First-principles data

| formula | symmetry | case | observed | method | result |
|---|---|---|---|---|---|
| titanium chromium carbide (TiCrC2) | #194 | - | - | r2SCAN+rVV10 | mass density 5.69 g cm⁻³; formation energy with respect to competing phases 55 meV per atom; cohesive energy (E_coh) 6.49 eV per atom; Fermi-level density of states 0.08 per eV per atom |
| HfZrCo4B4 | P4/mmm | - | - | r2SCAN meta-GGA | mass density 9.01 g cm⁻³; formation energy with respect to competing phases 19 meV per atom; cohesive energy (E_coh) 6.19 eV per atom; Fermi-level density of states 0.32 per eV per atom |
| Y-Rh-Pd-Bi compound Y8RhPd8Bi7 | #216 | - | - | r2SCAN meta-GGA | mass density 8.81 g cm⁻³; formation energy with respect to competing phases 96 meV per atom; cohesive energy (E_coh) 4.56 eV per atom; Fermi-level density of states 0.09 per eV per atom |
| La-Rh-Ga compound La2Rh4Ga3 | #64 | - | - | r2SCAN meta-GGA | mass density 9.13 g cm⁻³; formation energy with respect to competing phases 15 meV per atom; cohesive energy (E_coh) 5.10 eV per atom; Fermi-level density of states 0.40 per eV per atom |
| zircon-type YAsO4 | I41/amd | - | density = 4.866 g/cm³ (chernovite, single crystal, calculated from X-ray cell) | r2SCAN meta-GGA | mass density 4.81 g cm⁻³; cohesive energy (E_coh) 5.68 eV per atom |
| Ag2CdSnSeS3 | Cm | - | - | r2SCAN+rVV10 | mass density 5.18 g cm⁻³; formation energy with respect to competing phases 23 meV per atom; cohesive energy (E_coh) 3.30 eV per atom |
| Ce-Au-Cd compound CeAu5Cd | #119 | - | - | r2SCAN meta-GGA | mass density 14.45 g cm⁻³; formation energy with respect to competing phases -5 meV per atom; cohesive energy (E_coh) 3.67 eV per atom; Fermi-level density of states 0.44 per eV per atom |
| double perovskite TiZnLa2O6 | - | - | - | r2SCAN+rVV10 | mass density 6.61 g cm⁻³; formation energy with respect to competing phases -28 meV per atom; cohesive energy (E_coh) 6.55 eV per atom |
| lanthanum niobium nitride (LaNbN2) | #62 | - | - | r2SCAN meta-GGA | mass density 7.64 g cm⁻³; formation energy with respect to competing phases 11 meV per atom; cohesive energy (E_coh) 6.44 eV per atom; Fermi-level density of states 0.31 per eV per atom |
| lead zirconium titanium oxide (Pb8ZrTi7O24) | #221 | - | - | HSE06 hybrid DFT | mass density 8.30 g cm⁻³; formation energy with respect to competing phases 57 meV per atom |
| Zr-Pb compound Zr5Pb3 | #193 | - | - | r2SCAN meta-GGA | mass density 9.47 g cm⁻³; formation energy with respect to competing phases -15 meV per atom; cohesive energy (E_coh) 4.99 eV per atom; Fermi-level density of states 0.55 per eV per atom |
| BeSiP2 | #122 | treated as non-magnetic | - | r2SCAN meta-GGA | mass density 2.46 g cm⁻³; cohesive energy (E_coh) 4.26 eV per atom |
| LaMg4In2 | P42/mnm | - | - | r2SCAN meta-GGA | mass density 4.35 g cm⁻³; formation energy with respect to competing phases 21 meV per atom; cohesive energy (E_coh) 2.53 eV per atom; Fermi-level density of states 0.56 per eV per atom |
| CoSb2-type IrN2 | - | - | - | r2SCAN+rVV10 | mass density 13.39 g cm⁻³; formation energy with respect to competing phases 256 meV per atom; cohesive energy (E_coh) 5.47 eV per atom |
| Mn-Co compound Mn5Co3 | #229 | - | - | r2SCAN meta-GGA | mass density 7.69 g cm⁻³; formation energy with respect to competing phases 71 meV per atom; cohesive energy (E_coh) 3.93 eV per atom; Fermi-level density of states 0.15 per eV per atom |
| H12O4HfWF12 | #12 | - | - | r2SCAN+rVV10 | mass density 3.83 g cm⁻³; formation energy with respect to competing phases 44 meV per atom; cohesive energy (E_coh) 4.18 eV per atom |
| ThMn4Al8 | I4/mmm | - | - | r2SCAN meta-GGA | mass density 5.34 g cm⁻³; formation energy with respect to competing phases -5 meV per atom; cohesive energy (E_coh) 4.01 eV per atom; Fermi-level density of states 0.44 per eV per atom |
| Mg-Nb-Rh compound Mg5NbRh6 | #65 | - | - | r2SCAN meta-GGA | mass density 7.73 g cm⁻³; formation energy with respect to competing phases -21 meV per atom; cohesive energy (E_coh) 4.55 eV per atom; Fermi-level density of states 0.39 per eV per atom |
| rubidium erbium mercury telluride (RbErHgTe3) | #63 | - | - | HSE06+D3 | mass density 7.14 g cm⁻³; formation energy with respect to competing phases -4 meV per atom |
| palladium thallium phosphide (Pd5TlP) | #123 | - | - | r2SCAN meta-GGA | mass density 11.48 g cm⁻³; cohesive energy (E_coh) 4.16 eV per atom; Fermi-level density of states 0.146 per eV per atom |
| scandium silver nitride (Sc3AgN) | #140 | - | - | r2SCAN meta-GGA | mass density 4.97 g cm⁻³; formation energy with respect to competing phases -28 meV per atom; cohesive energy (E_coh) 4.97 eV per atom; Fermi-level density of states 0.80 per eV per atom |
| Ag2ZnSnTeS3 | Cm | - | - | r2SCAN+rVV10 | mass density 5.30 g cm⁻³; formation energy with respect to competing phases 80 meV per atom; cohesive energy (E_coh) 3.29 eV per atom |
| ZnAlAsS | Pmn21 | - | - | r2SCAN meta-GGA | mass density 3.91 g cm⁻³; formation energy with respect to competing phases 1 meV per atom; cohesive energy (E_coh) 3.52 eV per atom |
| scandium indium selenide (Sc2InSe4) | #63 | - | - | r2SCAN meta-GGA | mass density 5.19 g cm⁻³; formation energy with respect to competing phases 110 meV per atom; cohesive energy (E_coh) 4.43 eV per atom; Fermi-level density of states 0.29 per eV per atom |